Calculated properties

At the r2SCAN meta-GGA level, Ir3LaSi2 [Imma, No. 74] shows a reflectance trough wavelength of 650 nm and a dip reflectance of 47 %.
At the r2SCAN meta-GGA level, AuPd2Mg2Sc5 [P4/mbm, No. 127] shows a reflectance trough wavelength of 740 nm and a dip reflectance of 55 %.
According to r2SCAN+rVV10, WNb2S6 [C2/m, No. 12] has a reflectance trough wavelength of 410 nm and a dip reflectance of 22 %.
According to r2SCAN meta-GGA, Mn4YB [P6/mmm, No. 191] has a reflectance trough wavelength of 410 nm and a dip reflectance of 43 %.
According to r2SCAN meta-GGA, Ir2Sc [P63/mmc, No. 194] has a reflectance trough wavelength of 740 nm and a dip reflectance of 60 %.
At the r2SCAN meta-GGA level, InNiEr [P-62m, No. 189] shows a reflectance trough wavelength of 460 nm and a dip reflectance of 48 %.
At the r2SCAN meta-GGA level, Cu4Zr2HfSi4 [Immm, No. 71] shows a reflectance trough wavelength of 740 nm and a dip reflectance of 46 %.
At the r2SCAN meta-GGA level, Ba2Al3Ge [Pmm2] shows a reflectance trough wavelength of 550 nm and a dip reflectance of 38 %.
At the r2SCAN meta-GGA level, ZnPd5Sc4 [P4/mmm, No. 123] shows a reflectance trough wavelength of 410 nm and a dip reflectance of 25 %.
According to r2SCAN meta-GGA, CuSr2GeSi2 [Fmmm, No. 69] has a reflectance trough wavelength of 400 nm and a dip reflectance of 41 %.
According to r2SCAN meta-GGA, Sn2AuNiSr [P4/nmm, No. 129] has a reflectance trough wavelength of 390 nm and a dip reflectance of 35 %.
According to r2SCAN meta-GGA, In2Ni2Mg [P-3m1, No. 164] has a reflectance trough wavelength of 630 nm and a dip reflectance of 39 %.
According to r2SCAN meta-GGA, NiMg3 [Pnma, No. 62] has a reflectance trough wavelength of 650 nm and a dip reflectance of 69 %.
According to r2SCAN+rVV10, Ag2SeBr5 [Cmcm, No. 63] has a reflectance trough wavelength of 520 nm and a dip reflectance of 26 %.
According to r2SCAN meta-GGA, K3Pd3P2 [R-3m] has a reflectance trough wavelength of 470 nm and a dip reflectance of 14 %.
According to r2SCAN+rVV10, HgCu2GeTe2Se2 [Fmm2, No. 42] has a reflectance trough wavelength of 520 nm and a dip reflectance of 31 %.
According to r2SCAN meta-GGA, Pd7HfAs2 [I4/mmm, No. 139] has a reflectance trough wavelength of 530 nm and a dip reflectance of 53 %.
According to r2SCAN meta-GGA, Ga2Mg4La [Cmmm, No. 65] has a reflectance trough wavelength of 520 nm and a dip reflectance of 61 %.
At the r2SCAN meta-GGA level, CrMgSe2 [P4/mmm, No. 123] shows a reflectance trough wavelength of 710 nm and a dip reflectance of 3 %.
At the r2SCAN+U level, PtFe3Li2O8 [R-3m, No. 166] shows a reflectance trough wavelength of 510 nm and a dip reflectance of 15 %.
According to r2SCAN meta-GGA, RuTi2Zr [P4/mmm, No. 123] has a reflectance trough wavelength of 400 nm and a dip reflectance of 54 %.
According to r2SCAN+rVV10, La2Te [Cmcm, No. 63] has a reflectance trough wavelength of 410 nm and a dip reflectance of 26 %.
At the r2SCAN meta-GGA level, Y3Mg2C [Cmmm] shows a reflectance trough wavelength of 450 nm and a dip reflectance of 40 %.
At the r2SCAN meta-GGA level, Sc4CTe2Se [P2/m] shows a reflectance trough wavelength of 640 nm and a dip reflectance of 29 %.